Calculated properties

Task: estimate the r2SCAN meta-GGA result for Bi6O5F8 (P1).
Answer: 24 component of the elastic stiffness tensor in Voigt notation -9.3 GPa, 25 component of the elastic stiffness tensor in Voigt notation -3.8 GPa, 26 component of the elastic stiffness tensor in Voigt notation 1.9 GPa, 34 component of the elastic stiffness tensor in Voigt notation -10.9 GPa, 35 component of the elastic stiffness tensor in Voigt notation -2.2 GPa and 36 component of the elastic stiffness tensor in Voigt notation 0.0 GPa

Q: What does r2SCAN meta-GGA give for BaSrGe (Pnma)?
A: The 11 component of the elastic stiffness tensor in Voigt notation is 43.6 GPa, the 12 component of the elastic stiffness tensor in Voigt notation is 14.5 GPa, the 13 component of the elastic stiffness tensor in Voigt notation is 21.5 GPa, the 22 component of the elastic stiffness tensor in Voigt notation is 51.4 GPa, the 23 component of the elastic stiffness tensor in Voigt notation is 20.5 GPa and the 33 component of the elastic stiffness tensor in Voigt notation is 47.5 GPa.

Q: What does r2SCAN meta-GGA give for Ni3Cu (No. 123)?
A: The 11 component of the elastic stiffness tensor in Voigt notation is 353 GPa, the 12 component of the elastic stiffness tensor in Voigt notation is 92.8 GPa, the 13 component of the elastic stiffness tensor in Voigt notation is 171 GPa, the 33 component of the elastic stiffness tensor in Voigt notation is 266 GPa, the 44 component of the elastic stiffness tensor in Voigt notation is 131 GPa and the 66 component of the elastic stiffness tensor in Voigt notation is 59.5 GPa.

Q: What does r2SCAN meta-GGA give for Sc5Ga4 (No. 12)?
A: The 46 component of the elastic stiffness tensor in Voigt notation is -1.7 GPa.

Q: What does r2SCAN+rVV10 give for C11H10O3N2S (No. 8)?
A: The 11 component of the elastic stiffness tensor in Voigt notation is 30.8 GPa, the 12 component of the elastic stiffness tensor in Voigt notation is 5.2 GPa, the 13 component of the elastic stiffness tensor in Voigt notation is 12.2 GPa, the 22 component of the elastic stiffness tensor in Voigt notation is 24.8 GPa, the 23 component of the elastic stiffness tensor in Voigt notation is 6.8 GPa and the 33 component of the elastic stiffness tensor in Voigt notation is 32.2 GPa.

Task: estimate the r2SCAN+rVV10 result for TlSnPS4 (No. 33).
Answer: 11 component of the elastic stiffness tensor in Voigt notation 36.4 GPa, 12 component of the elastic stiffness tensor in Voigt notation 26.0 GPa, 13 component of the elastic stiffness tensor in Voigt notation 10.1 GPa, 22 component of the elastic stiffness tensor in Voigt notation 37.4 GPa, 23 component of the elastic stiffness tensor in Voigt notation 11.5 GPa and 33 component of the elastic stiffness tensor in Voigt notation 46.6 GPa

Q: What does r2SCAN+rVV10 give for BaSrAgBi (No. 216)?
A: The 11 component of the elastic stiffness tensor in Voigt notation is 65.1 GPa, the 12 component of the elastic stiffness tensor in Voigt notation is 17.5 GPa and the 44 component of the elastic stiffness tensor in Voigt notation is 17.4 GPa.

Task: estimate the r2SCAN+rVV10 result for C10H16Cl2N4O8 (No. 2).
Answer: 45 component of the elastic stiffness tensor in Voigt notation -2.4 GPa, 46 component of the elastic stiffness tensor in Voigt notation 0.6 GPa and 56 component of the elastic stiffness tensor in Voigt notation -0.9 GPa

Task: estimate the r2SCAN+U result for NiPdF5 (No. 2).
Answer: 11 component of the elastic stiffness tensor in Voigt notation 66.8 GPa, 12 component of the elastic stiffness tensor in Voigt notation 27.2 GPa, 13 component of the elastic stiffness tensor in Voigt notation 44.1 GPa, 22 component of the elastic stiffness tensor in Voigt notation 73.8 GPa, 23 component of the elastic stiffness tensor in Voigt notation 32.3 GPa and 33 component of the elastic stiffness tensor in Voigt notation 90.4 GPa

Task: estimate the r2SCAN meta-GGA result for Zr5FeSb3 (No. 193).
Answer: 11 component of the elastic stiffness tensor in Voigt notation 220 GPa, 12 component of the elastic stiffness tensor in Voigt notation 83.6 GPa, 13 component of the elastic stiffness tensor in Voigt notation 58.3 GPa, 33 component of the elastic stiffness tensor in Voigt notation 236 GPa and 44 component of the elastic stiffness tensor in Voigt notation 59.8 GPa

Task: estimate the r2SCAN meta-GGA result for Ba2Sr3Ca3 (No. 47).
Answer: 11 component of the elastic stiffness tensor in Voigt notation 15.0 GPa, 12 component of the elastic stiffness tensor in Voigt notation 11.0 GPa, 13 component of the elastic stiffness tensor in Voigt notation 11.5 GPa, 22 component of the elastic stiffness tensor in Voigt notation 14.8 GPa, 23 component of the elastic stiffness tensor in Voigt notation 11.2 GPa and 33 component of the elastic stiffness tensor in Voigt notation 15.3 GPa

Q: What does r2SCAN meta-GGA give for VRuB3 (Cmcm)?
A: The 11 component of the elastic stiffness tensor in Voigt notation is 454 GPa, the 12 component of the elastic stiffness tensor in Voigt notation is 254 GPa, the 13 component of the elastic stiffness tensor in Voigt notation is 177 GPa, the 22 component of the elastic stiffness tensor in Voigt notation is 526 GPa, the 23 component of the elastic stiffness tensor in Voigt notation is 176 GPa and the 33 component of the elastic stiffness tensor in Voigt notation is 568 GPa.

Q: What does r2SCAN meta-GGA give for Ca5Ag2In (I4/mcm)?
A: The 11 component of the elastic stiffness tensor in Voigt notation is 49.2 GPa, the 12 component of the elastic stiffness tensor in Voigt notation is 27.8 GPa, the 13 component of the elastic stiffness tensor in Voigt notation is 23.8 GPa, the 33 component of the elastic stiffness tensor in Voigt notation is 43.2 GPa, the 44 component of the elastic stiffness tensor in Voigt notation is 17.7 GPa and the 66 component of the elastic stiffness tensor in Voigt notation is 22.9 GPa.

Task: estimate the r2SCAN+rVV10 result for Sr3MgO (No. 221).
Answer: 11 component of the elastic stiffness tensor in Voigt notation 47.7 GPa, 12 component of the elastic stiffness tensor in Voigt notation 28.0 GPa and 44 component of the elastic stiffness tensor in Voigt notation 30.4 GPa

Q: What does r2SCAN+rVV10 give for YZrSb (P4/nmm)?
A: The 11 component of the elastic stiffness tensor in Voigt notation is 124 GPa, the 12 component of the elastic stiffness tensor in Voigt notation is 81.2 GPa, the 13 component of the elastic stiffness tensor in Voigt notation is 58.9 GPa, the 33 component of the elastic stiffness tensor in Voigt notation is 157 GPa, the 44 component of the elastic stiffness tensor in Voigt notation is 47.0 GPa and the 66 component of the elastic stiffness tensor in Voigt notation is 79.0 GPa.

Q: What does r2SCAN meta-GGA give for TbAuIn (No. 189)?
A: The 11 component of the elastic stiffness tensor in Voigt notation is 155 GPa, the 12 component of the elastic stiffness tensor in Voigt notation is 55.0 GPa, the 13 component of the elastic stiffness tensor in Voigt notation is 83.1 GPa, the 33 component of the elastic stiffness tensor in Voigt notation is 101 GPa and the 44 component of the elastic stiffness tensor in Voigt notation is 62.3 GPa.